r2SCAN meta-GGA predicts that Sc6SiSe5 (C2/m) has a resistivity ρ at 300 K of 29 μΩ cm.
PBEsol with spin–orbit coupling predicts that Sc2PtAuGe2 (P3m1, #156) has a resistivity ρ at 300 K of 27 μΩ cm.
r2SCAN meta-GGA predicts that CaIr2Ge2 (I4/mmm, #139) has a resistivity ρ at 300 K of 15 μΩ cm.
r2SCAN meta-GGA gives Ti3Si2 (P4/mbm, #127) a resistivity ρ at 300 K of 31 μΩ cm.
r2SCAN meta-GGA predicts that Ni3In2S2 (R-3m) has a resistivity ρ at 300 K of 25 μΩ cm.
r2SCAN meta-GGA gives Y6Mg23Ga (Fm-3m, #225) a resistivity ρ at 300 K of 50 μΩ cm.
r2SCAN meta-GGA predicts that Y2PdPt3Al2 (P3m1, #156) has a resistivity ρ at 300 K of 19 μΩ cm.
PBEsol with spin–orbit coupling gives ordered Hf0.25Zr0.75C (Pm-3m, #221) a resistivity ρ at 300 K of 16 μΩ cm.
PBEsol with spin–orbit coupling predicts that Sb2Te (Cmcm) has a resistivity ρ at 300 K of 21 μΩ cm.
r2SCAN meta-GGA predicts that Ti8CuAg3 (P4/mmm, #123) has a resistivity ρ at 300 K of 38 μΩ cm.
PBEsol with spin–orbit coupling predicts that La2NiPt3Si4 (P-4m2) has a resistivity ρ at 300 K of 53 μΩ cm.
r2SCAN meta-GGA gives V2Mo5 (C2/m, #12) a resistivity ρ at 300 K of 6 μΩ cm.